Calculated properties

Within r2SCAN meta-GGA, Mg2TiRh2 (Cmmm) is found to have a CIE 1976 lightness of 78, a CIE 1976 a* coordinate of 1, a CIELAB b* of 0.00 and a CIELAB chroma C* of 1.